Simulation summary

At the HSE06 level, ZnO (space group I4cm) (-4.5% biaxial strain in the (110) plane) shows a calculated band gap Eg of 2.7 eV. Experiment gives unstrained ZnO (phase not stated) a band gap of 3.37 eV (direct, bulk, approximate).
At the HSE06 level, TaNbCuAl3 (space group No. 160) (under uniaxial strain of -2% in the [1-100] direction) shows a cell volume per atom of 15 Å^3/atom.
At the SevenNet-l3i5 (machine-learned potential) level, Ti5Ir (space group No. 65) shows a shear modulus (VRH average) of 20.63 GPa, a polycrystalline Young's modulus (Hill) of 58.59 GPa, a polycrystalline Poisson's ratio ν (Hill average) of 0.420, a longitudinal sound speed in the polycrystalline material of 4.532 km s⁻¹, a shear sound speed (polycrystalline) of 1.682 km s⁻¹ and a ΘD (elastic) of 223.8 K.
At the r2SCAN+D3(BJ)-ATM level, Y2SiMoO8 (space group No. 82) shows a formation energy of -3.2 eV per atom.
According to HSE12s, GaAlP2 (space group R3m) (remark: without LO-TO splitting) has an ω_max(Γ) of 465 1/cm.
According to rVV10, GaTe (space group No. 166) has a density of states within about 0.2 eV of the Fermi energy of 0.039 states/eV per atom.
According to HSE06, ordered Mg0.75Hg0.25Te (space group No. 215) (under uniaxial strain of +1.5% in the [001] direction) has a min. optical phonon freq. at Γ (imag. as negative) of 35.82 1/cm.
According to HSE06, AgBr (space group No. 136) has a calculated band gap Eg of 2.4 eV. Experiment gives AgBr (Fm-3m) a band gap of 2.69 eV.
According to mBEEF, Pb2TiSnO6 (space group No. 99) has a cell volume per atom of 13 Å^3/atom.
At the MACE-MPA-0 (machine-learned potential) level, In6LuScO2 (space group Fm-3m) shows an elastic modulus C11 of 1264 GPa, an elastic modulus C12 of 485.6 GPa and an elastic modulus C44 of -235.2 GPa.
According to r²SCAN, CaNi3Al2 (space group No. 191) (external pressure of 2 GPa) (remark: doubtful) has a density of states within about 0.2 eV of the Fermi energy of 0.375 states/eV per atom.
According to SCAN, CuPd2Sn (space group No. 225) (remark: doubtful: it includes the strain energy of another functional's geometry) has a formation energy of -0.4 eV per atom.